DFT results

an O dangling bond (backed by one Al) with F in place of the O near the interface of amorphous Al2O3 on monolayer WSe2, 1.2 Å into the amorphous Al2O3 from interface 2 by r²SCAN+rVV10 (remark: one site in one model; the defect moves or rebonds away from this site; includes a wider rearrangement of the stack; not checked against measurements) => passivation reaction energy (negative if exothermic) exchanging atoms with F2 molecules and O2 molecules (Fermi level at mid-gap of monolayer WSe2) -1.24 eV